Calculated properties

r2SCAN gives Sc2YGaN4 (scandium yttrium gallium nitride) (C2/m) a mean distance from the Y site to its 6 nearest neighbours of 2.345 Å.